First-principles data

| Crystal | System | Theory | Remark | ⁷¹Ga quadrupolar coupling constant C_Q [MHz] | Electric field gradient asymmetry parameter |
|---|---|---|---|---|---|
| amorphous InGaZnO4 (cooled at 3 K/ps) | Ga atom (bonded to 4 O; 3.21 Å from the defect) at interstitial H (charge -1; as a hydroxyl; nearest metals Ga at 2.4 Å, In at 2.7 Å, Ga at 2.7 Å, In at 2.9 Å and Ga at 3.2 Å) | r²SCAN | such values missed their lab check; a learned potential made the glass; it may ionize in a larger cell; metals trap two of the electrons, and in HSE06 such forms are almost never as stable as charge +1 | 11.8 | 0.52 |
| non-crystalline In-Ga oxide of metal composition In:Ga = 1:1 | Ga atom (bonded to 5 O; 3.47 Å from the defect) at an O vacancy (charge +2; the missing O was bonded to 3 In and 1 Ga; nearest metals Ga at 2.0 Å, In at 2.3 Å, In at 2.5 Å, In at 2.7 Å and In at 3.3 Å) | r²SCAN | such values missed their lab check; a learned potential made the glass | 17.2 | 0.78 |
| amorphous mixed oxide of indium, gallium and zinc in the atomic proportions 1:3:6 | Ga atom (with a share of the trapped electrons; neighbours O at 1.85, 1.94 and 1.97 Å; nearest metal Ga at 2.58 Å; 1.32 Å from the defect) at an O vacancy (charge 0; the missing O was bonded to 2 Ga and 1 Zn; nearest metals Ga at 1.3 Å, Ga at 1.3 Å, Zn at 3.0 Å, Zn at 3.0 Å and Zn at 3.5 Å) | LAK on r2SCAN geometries | such values missed their lab check; a learned potential made the glass; includes a lasting rearrangement of the glass; the sign means little, as η is near 1 | -23.0 | 0.98 |
| amorphous In-Ga oxide (In:Ga = 1:5) | Ga atom (neighbours O at 1.94, 1.94, 1.98, 1.98 and 2.00 Å; nearest metal Ga at 2.91 Å; 2.5 Å from the defect) at an O vacancy (charge +2; the missing O was bonded to 3 Ga; nearest metals Ga at 2.0 Å, Ga at 2.1 Å, Ga at 2.5 Å, In at 3.0 Å and Ga at 3.3 Å) | r²SCAN | such values missed their lab check; a learned potential made the glass | 23.6 | 0.04 |